Computed values

[r2SCAN] AgRuO4 [P-1]: volume = 13 Å³/atom